crystal & method & remark & vanadium interstitial or interstitialcy migration barrier in the [4$\bar{5}$10] direction [eV] \\
\hline
V diffusion along the Σ7 (21-30)[0001] symmetric tilt grain boundary in hcp Ru & RPBE & the same calculation in r2SCAN missed its lab check; may depend on the cell's width & 3.11 \\